DFT results

Within rev-vdW-DF2, CH3CH2OH* → CH2CH2OH* + H* on Ru(0001) with 3.1 Me-amd per nm² (1.59 nm² cell, Me-amd: N,N'-dimethylacetamidinate) (remark: this method missed its lab check on clean surfaces' barriers) is found to have an energy barrier for the surface reaction from the adsorbed initial state of 1.09 eV, a reverse activation energy relative to the separately adsorbed products of 0.60 eV and a TS energy vs. gas-phase reactant of 0.64 eV.